PBEsol+D3(BJ) gives LiAg2AlF6 (No. 225) (remark: doubtful: it includes the strain energy of another functional's geometry) a heat of formation of -2.32 eV per atom.